{"compound": "bare bixbyite Y2O3(111)", "system": "surface Y atom (bonded to 5 O, and to O of the adsorbate; 0.8 Å below the adsorbate-free surface's top heavy atom; one of 2 alike) beside reacted EtOH (split into C2H5O (on Y) and H (on O)), coverage 0.52 per nm²", "method": "r2SCAN on r2SCAN+rVV10 geometries", "remark": "other products may be lower", "Bader atomic charge q(Y) in the electronic ground state [e]": 2.23, "Bader charge on core-ionised Y, counting the hole's positive charge [e]": 2.55}
{"compound": "HfZrO4", "space_group": "Pc", "system": "F on O's site next to Y on Zr's site, polar orthorhombic phase, Hf and Zr in alternate (001) planes, charge 0, on the O site with 2 Zr at 2.04 to 2.16 Å and 1 Hf at 2.13 Å, atom: Y with 6 O at 2.19 to 2.34 Å and 1 F at 2.20 Å, part of the defect", "method": "r²SCAN", "ground-state q_Bader(Y) [e]": 2.25}